Computed values

reaction Ti(CH3)* + H* → Ti* + CH4* on Si-terminated TiSi(210) (axes b < c < a) by rev-vdW-DF2 (remark: this method puts whole depositions too far uphill) → reaction energy E_rxn, non-interacting separate adsorbates 0.32 eV